MGGAC run on ReB2-type ruthenium diboride (10-10), 10.0 Å thick film (remark: doubtful) finished: electronic density of states near the Fermi level (within about 0.2 eV) = 0.347 states/eV per atom
r2SCAN run on TiTa2Ru5Al2 (space group P4/mmm), Fe substituting for Ru (next to 8 Al), 10% Fe finished: lattice constant a = 3.081 Å, c-axis length = 15.19 Å, mean distance between the dopant and its 8 nearest neighbours = 2.557 Å, ΔV/V (per-atom volumes) = -0.985 %
r2SCAN run on orthorhombic cesium lead chloride (space group Pnma), neutral missing chlorine atom (site 2 of 2), pure-element reservoirs, 40-atom supercell (remark: doubtful) finished: formation energy = 3.59 eV
PBEsol+SOC run on Ba3Ni2O6 (space group I4/mmm) finished: magnetization M = 0.16 μB/atom
PBEsol run on orthorhombic FeCo2B (space group Pnma) finished: average volume per atom = 9.2 Å^3/atom
SevenNet-0+D3(BJ) (machine-learned potential) run on tetragonal ScSiGeTaO8 (space group I-4m2) finished: heat of formation = -2.72 eV per atom
HSE06 run on Hf2CN (space group I41/amd), O substituting for N, 1 in 8 finished: electronic density of states near the Fermi level (within about 0.4 eV) = 0.186 states/eV per atom
AM05 run on Rh7Ni (space group Fm-3m), neutral Ni vacancy, 32-atom cell finished: electronic density of states near the Fermi level (within about 0.4 eV) = 1.479 states/eV per atom, spin polarization ratio near the Fermi energy = -3.58 %, total magnetic moment per cell = 7.131 μ_B, largest local spin magnetic moment μ_spin = 0.847 μ_B
HSE06 run on Ba3GeO (space group Pnma), (001) surface, 7.4 Å film finished: γ_surf = 0.36 J/m2
HSE06+D3 run on orthorhombic PNF2 (space group Cmc21), antimony incorporated on the phosphorus sublattice, 1 out of 8 finished: c-axis length = 5.049 Å, mean distance between the dopant and its 4 nearest neighbours = 1.878 Å, ΔV/V (per-atom volumes) = 5.175 %
r2SCAN run on Pb3TeO4I2 (space group Amm2), (010) surface, 11.4 Å film finished: calculated band gap Eg = 2.39 eV
LDA run on orthorhombic dinickel boride (Ni2B) (space group Pnma), neutral boron interstitial, periodic cell with 24 atoms finished: electronic density of states near the Fermi level (within about 0.4 eV) = 0.479 states/eV per atom